First-principles data

Task: estimate the r2SCAN+rVV10 result for the reaction C4H12NSi* + H2O → C4H13NOSi + H* at a full inhibitor layer of bis(dimethylamino)dimethylsilane (bound by SiMe2(NMe2)2 + H* → SiC4H12N* + C2H7N; 1.4 per nm²) on model native oxide of Cu: Cu2O(100), bridging OH coverage 5.6 per nm² (cell footprint 1.43 nm²).
Answer: Si-O distance at the transition state (a bond that the reaction forms) 2.01 Å, H-O distance at the transition state (a bond that the reaction forms) 1.05 Å, O-H distance at the transition state (a bond that the reaction breaks) 1.46 Å, Si-O distance at the transition state (a bond that the reaction breaks) 1.85 Å and lower bound on the transition state's imaginary frequency 234 cm-1

Q: What does r2SCAN+rVV10 give for the etch step (*Ge)(*Si)Si(OH)2 + H2O(g) → (*Si)Si(OH)3 + *GeH (H2O breaking the Si-Ge back bond; once the site has reacted with 1 H2O) on Si0.5Ge0.5(100)-(2×1), with one H on each dimer atom (at the Si that starts bonded to O at 1.64, O at 1.65, Si at 2.36 and Ge at 2.40 Å, whose 2.40 Å bond breaks, 1.22 nm² cell) (remark: one random arrangement of the alloy)?
A: The Si-O distance at the transition state (a bond that the reaction forms) is 1.82 Å, the Ge-H distance at the transition state (a bond that the reaction forms) is 2.34 Å, the O-H distance at the transition state (a bond that the reaction breaks) is 0.98 Å and the Si-Ge distance at the transition state (a bond that the reaction breaks) is 3.10 Å.

Q: What does r2SCAN+rVV10 give for the reaction Si(nPr)(OMe)3 → Si(nPr)(OMe)2* + OMe* (Si(nPr)(OMe)3 = trimethoxy(propyl)silane) on bare Cu(111) (1.48 nm² cell)?
A: The Si-O distance at the transition state (a bond that the reaction breaks) is 2.25 Å and the lower bound on the transition state's imaginary frequency is 91 cm-1.

Task: estimate the r2SCAN+rVV10 result for the etch step (*C)3Si(OH) + H2O(g) → (*C)2Si(OH)2 + *CH (H2O breaking the Si-C back bond) on 4H-SiC(0001) with one OH bonded to every surface silicon atom (computational cell spanning 0.98 nm² in the surface plane) (remark: on the hexagonally stacked one of this polytype's two terraces; the saddle covers only a later part of the step).
Answer: Si-O distance at the transition state (a bond that the reaction forms) 1.74 Å, C-H distance at the transition state (a bond that the reaction forms) 1.43 Å, O-H distance at the transition state (a bond that the reaction breaks) 1.11 Å, Si-C distance at the transition state (a bond that the reaction breaks) 2.65 Å and lower bound on the transition state's imaginary frequency 771 cm-1

Task: estimate the r2SCAN+rVV10 result for the etch step (*Si)2SiF2 + H2O(g) → (*Si)SiF2(OH) + *SiH (H2O breaking the Si-Si back bond; once the site has reacted with 1 HF) on Si(111) with one H on each top Si atom (simulation cell with a 1.15 nm² cross-section parallel to the surface).
Answer: Si-O distance at the transition state (a bond that the reaction forms) 1.77 Å, Si-H distance at the transition state (a bond that the reaction forms) 1.85 Å, O-H distance at the transition state (a bond that the reaction breaks) 1.17 Å, Si-Si distance at the transition state (a bond that the reaction breaks) 3.03 Å and lower bound on the transition state's imaginary frequency 959 cm-1

Task: estimate the r2SCAN+rVV10 result for the reaction Si(OH)(OtBu)3 → Si(OH)(OtBu)2* + OtBu* (Si(OH)(OtBu)3 = tris(tert-butoxy)(hydroxy)silane) on clean (110) facet of W (cell footprint 1.13 nm²) (remark: crowded by its periodic images).
Answer: Si-O distance at the transition state (a bond that the reaction breaks) 1.96 Å, lower bound on the transition state's imaginary frequency 91 cm-1 and zero-point correction to the transition-state energy (relative to the separated reactants) -0.13 eV

Q: What does r2SCAN+rVV10 give for the etch step (*O)2Si(OH)2 + H2O(g) + H2O(g) → (*O)Si(OH)3 + *OH + H2O(g) (H2O breaking the Si-O back bond, with a second H2O as the proton's relay; once the site has reacted with 1 H2O) on amorphous SiO2 with 4.1 OH per nm² (at the Si that starts bonded to O at 1.62, O at 1.63, O at 1.63 and O at 1.64 Å, whose 1.63 Å bond breaks, 1.45 nm² cell) (remark: one patch of a glass that a learned potential made; one site of one small amorphous model; the surface is metastable, as it has a lower form)?
A: The Si-O distance at the transition state (a bond that the reaction forms) is 1.70 Å, the O-H distance at the transition state (a bond that the reaction forms, shorter of two) is 1.02 Å, the O-H distance at the transition state (a bond that the reaction forms, longer of two) is 1.45 Å, the O-H distance at the transition state (a bond that the reaction breaks, shorter of two) is 1.08 Å, the O-H distance at the transition state (a bond that the reaction breaks, longer of two) is 1.60 Å and the Si-O distance at the transition state (a bond that the reaction breaks) is 1.88 Å.

Q: What does r2SCAN+rVV10 give for the reaction SiMe2(NMe2)2 → SiMe2(NMe2)* + NMe2* (SiMe2(NMe2)2 = bis(dimethylamino)dimethylsilane) on amorphous HfO2 with 6.7 OH per nm² (1.19 nm² cell) (remark: one patch of a glass that a learned potential made)?
A: The Si-O distance at the transition state (a bond that the reaction forms) is 1.79 Å, the N-Hf distance at the transition state (a bond that the reaction forms) is 2.33 Å, the Si-N distance at the transition state (a bond that the reaction breaks) is 2.39 Å and the lower bound on the transition state's imaginary frequency is 78 cm-1.